crystal & symmetry & experiment & functional & result \\
\hline
YTa2O6 & Pmc21 & - & r²SCAN & density 7.75 g/cm³; energy above competing phases 84 meV/atom; cohesive energy 7.38 eV/atom; states at Fermi level 0.26 per eV per atom \\
copper(II) pyrovanadate (Cu$_2$V$_2$O$_7$) & P2$_1$/c, no. 14 & Cu2V2O7 (β (ziesite), C2/c): density 3.869 g/cm³ (calculated from X-ray cell) & r²SCAN+U & density 4.37 g/cm³; energy above competing phases 21 meV/atom \\